Computed values

Formula	System	Theory	Remark	Result
free-standing (101) slab of tetragonal (P42/nmc) ZrO2 with 5 cation layers	indexed with a = 3.6 Å, b = 3.6 Å, c = 5.2 Å, 1 × (O → 2 F) per 45 Å² surface cell on each side	r²SCAN+rVV10	not checked against measurements	deviation of the cation interplanar spacing d_1,2 from its bulk value (planes indexed from the surface, averaged over the two film surfaces) -0.2 %; deviation of the cation interplanar spacing d_2,3 from its bulk value (planes indexed from the surface, averaged over the two film surfaces) 0.1 %
vacuum-separated HfO2 (011) slab containing 8 cation planes and constructed from the non-centrosymmetric orthorhombic structure (space group Pca2_1)	c as the polar axis, biaxial strain of -1.5%, OH⁻/H⁺ adsorbed on the positive/negative polar surfaces, 1 each per 36 Å²	r²SCAN+rVV10	not checked against measurements	percentage change from bulk in the separation of cation layers 1 and 2 (labelled from the positively polarised face) -21.1 %; percentage change from bulk in the separation of cation layers 2 and 3 (labelled from the positively polarised face) 10.0 %; percentage change from bulk in the separation of cation layers 3 and 4 (labelled from the positively polarised face) -2.7 %; percentage change from bulk in the separation of cation layers 4 and 5 (labelled from the positively polarised face) 2.0 %; percentage change from bulk in the separation of cation layers 5 and 6 (labelled from the positively polarised face) -1.7 %; percentage change from bulk in the separation of cation layers 6 and 7 (labelled from the positively polarised face) 4.0 %
a free-standing (011) film of 8 cation layers cut from monoclinic (P21/c) Hf0.5Zr0.5O2	Hf and Zr in alternate planes, with 3 × (O replaced by NH) on each face per 38 Å² cell	r²SCAN+rVV10	not checked against measurements; sensitive to the arrangement of H	interlayer relaxation between cation layers 1 and 2 relative to the bulk (numbered from the surface with the higher vacuum level) -11.4 %; interlayer relaxation between cation layers 2 and 3 relative to the bulk (numbered from the surface with the higher vacuum level) 1.6 %; interlayer relaxation between cation layers 3 and 4 relative to the bulk (numbered from the surface with the higher vacuum level) -0.4 %; interlayer relaxation between cation layers 4 and 5 relative to the bulk (numbered from the surface with the higher vacuum level) 0.4 %; interlayer relaxation between cation layers 5 and 6 relative to the bulk (numbered from the surface with the higher vacuum level) -0.3 %; interlayer relaxation between cation layers 6 and 7 relative to the bulk (numbered from the surface with the higher vacuum level) 1.4 %